Crystal	Case	Functional	Remark	Initial-state Ga 1s binding-energy shift (relative to its element's mean in the defect-free film) [eV]	Initial-state Ga 1s binding-energy shift (relative to the same atom without the defect) [eV]
a-In-Ga-O (cation ratio In:Ga = 1:2)	Ga atom (bonded to 4 O; 2.37 Å from the defect) at an O vacancy (charge +2; the missing O was bonded to 3 Ga; nearest metals Ga at 1.9 Å, Ga at 2.1 Å, Ga at 2.4 Å, Ga at 3.1 Å and In at 3.3 Å)	DFT-r2SCAN	not checked against measurements; a learned potential made the glass; without the cell's charged background, about 0.2 eV higher per unit of positive charge; with the core hole its sign may differ	0.58	0.32
amorphous In-Ga oxide (In:Ga = 1:5)	Ga atom (bonded to 5 O; 3.95 Å from the defect) (the higher in shift of 2 such) at an O vacancy holding one H (charge -1; as H on metal; the missing O was bonded to 3 Ga; nearest metals Ga at 1.8 Å, Ga at 1.8 Å, Ga at 2.6 Å, Ga at 3.4 Å and Ga at 3.5 Å)	DFT-r2SCAN	not checked against measurements; a learned potential made the glass; metals trap two of the electrons, and in HSE06 such forms are almost never as stable as charge +1; includes a lasting rearrangement of the glass; without the cell's charged background, about 0.2 eV higher per unit of positive charge; with the core hole its sign may differ	0.59	0.18
a-Ga-Zn-O (cation ratio Ga:Zn = 1:1)	Ga atom (bonded to 4 O; 3.64 Å from the defect) at an O vacancy (charge +2; the missing O was bonded to 2 Ga and 1 Zn; nearest metals Zn at 1.5 Å, Ga at 2.1 Å, Ga at 2.9 Å, Zn at 3.1 Å and Ga at 3.3 Å)	DFT-r2SCAN	not checked against measurements; a learned potential made the glass; includes a lasting rearrangement of the glass; without the cell's charged background, about 0.2 eV higher per unit of positive charge; with the core hole its sign may differ	0.60	0.38